Simulation summary

Ag3Cu4 in R3 was studied in r²SCAN, where its density of states within about 0.4 eV of the Fermi level equals 0.271 states/eV per atom. Within HISS, a Sn substitutional on Al (4-fold site) in orthorhombic Sr-Pd-Al compound Sr$_3$Pd$_2$Al$_9$ in Immm (dopant: Sn, 5.56%) is found to have a density of states within about 0.4 eV of the Fermi level of 0.309 states/eV per atom. A Cl substitutional on Se (site 1 of 7) in trigonal ordered PtSe$_{1.75}$Te$_{0.25}$ in P3m1 (1/21 substitution) was studied in DFT-LDA, where its density of states within about 0.4 eV of the Fermi level equals 0.330 states/eV per atom. Within r2SCAN+SOC, In substituting for Ge (site 1 of 4) in Ge3C2 in I-4m2 (16.7% In) is found to have a density of states within about 0.4 eV of the Fermi level of 0.156 states/eV per atom. Within optB88-vdW, a N substitutional on Te (site 2 of 2) in mitrofanovite Pt$_3$Te$_4$ (1/16 substitution) is found to have a density of states within about 0.4 eV of the Fermi level of 0.393 states/eV per atom. Within r²SCAN, a neutral C interstitial in TiCuAl6 in Cmmm (32-atom cell) is found to have a density of states within about 0.4 eV of the Fermi level of 0.378 states/eV per atom. Within r²SCAN, a neutral missing Al atom (site 4 of 6) in monoclinic Ni-Ag-Cu-Al compound NiAgCu$_2$Al$_6$ in Cm (30-atom host supercell) is found to have a density of states within about 0.4 eV of the Fermi level of 0.216 states/eV per atom. Within r²SCAN, orthorhombic ordered NbW$_{0.5}$Mo$_{1.5}$ in Cmmm is found to have a density of states within about 0.4 eV of the Fermi level of 0.521 states/eV per atom. Within r2SCAN+rVV10, a neutral Ga vacancy in Sc2Co3Ga in R-3m (24-atom cell) is found to have a density of states within about 0.4 eV of the Fermi level of 0.791 states/eV per atom, a spin polarisation near the Fermi level of -29.25 %, a net spin moment of the cell of 12.25 μB and a largest spin moment on one atom of 1.577 μB. A W substitutional on Co in trigonal cobalt aluminum silicide (Co$_2$AlSi$_2$) in P$\bar{3}$m1 (1/12 substitution) was studied in HSE, where its density of states within about 0.4 eV of the Fermi level equals 0.264 states/eV per atom. Within HSE, a neutral missing La atom (site 1 of 2) in tetragonal Mg-La-Y compound MgLa$_2$Y in I$\bar{4}$m2 (36-atom host supercell) is found to have a density of states within about 0.4 eV of the Fermi level of 1.199 states/eV per atom. V substituting for Cr in TaWCr2 in Fm-3m (1 in 16) was studied in HSE, where its density of states within about 0.4 eV of the Fermi level equals 0.534 states/eV per atom. Within HSE, a neutral Ti-on-Hf antisite in cubic ordered Hf$_{0.5}$Ti$_{0.5}$Al$_2$ in F$\bar{4}$3m (48-atom host supercell) is found to have a density of states within about 0.4 eV of the Fermi level of 0.255 states/eV per atom. Neutral interstitial Sc in trigonal scandium platinum telluride (Sc$_6$PtTe$_2$) in P31m (27-atom host supercell) was studied in r2SCAN+SOC, where its density of states within about 0.4 eV of the Fermi level equals 0.885 states/eV per atom. shandite-type Pd$_3$Tl$_2$S$_2$ was studied in LAK, where its density of states within about 0.4 eV of the Fermi level equals 0.513 states/eV per atom. Within DFT-LDA, a neutral missing Al atom (4-fold site) in tetragonal Ti-Co-Al compound Ti$_2$CoAl$_2$ in I4mm (25-atom host supercell) is found to have a density of states within about 0.4 eV of the Fermi level of 0.892 states/eV per atom. A Ta substitutional on Nb in hexagonal Nb-V-Rh compound Nb$_2$V$_3$Rh in P6$_3$/mmc (1/12 substitution) was studied in GGA-PBEsol, where its density of states within about 0.4 eV of the Fermi level equals 1.049 states/eV per atom. A Hg substitutional on In in tetragonal Mg-Ag-In compound Mg$_9$AgIn$_2$ in P4/mmm (1/8 substitution) was studied in SCAN+rVV10, where its density of states within about 0.4 eV of the Fermi level equals 0.391 states/eV per atom. tetragonal scandium silver tin silicide (Sc$_{10}$Ag$_8$SnSi) in I4/mmm was studied in GGA-PBEsol, where its density of states within about 0.4 eV of the Fermi level equals 1.003 states/eV per atom, its highest zone-centre vibration of the computed cell equals 246.7 cm⁻¹ and its energy of mixing from Sc5Ag4Si and Sc5Ag4Sn in the P4/mmm structure equals 11.47 meV/atom. Within WC, rhombohedral hafnium indium nitride (Hf$_2$InN) in R$\bar{3}$m is found to have a density of states within about 0.4 eV of the Fermi level of 0.370 states/eV per atom. Within HSE, triclinic Ru-Co-Ni-Ag compound RuCo$_3$NiAg$_3$ in P1 is found to have a density of states within about 0.4 eV of the Fermi level of 0.336 states/eV per atom, a spin polarisation near the Fermi level of -29.24 % and a largest spin moment on one atom of 2.174 μB. Cr3Si-type Mo$_3$Pt was studied in GAM, where its density of states within about 0.4 eV of the Fermi level equals 1.032 states/eV per atom. A neutral Ru-on-Pd antisite (5-fold site) in tetragonal lanthanum palladium ruthenium germanide (La$_2$Pd$_3$RuGe$_4$) in P$\bar{4}$m2 (30-atom host supercell) was studied in r²SCAN, where its density of states within about 0.4 eV of the Fermi level equals 0.495 states/eV per atom. Al substituting for In (site 1 of 2) in Sc12TiIn3 in P4/mmm (1 in 6) was studied in GGA-PBEsol, where its density of states within about 0.4 eV of the Fermi level equals 1.372 states/eV per atom.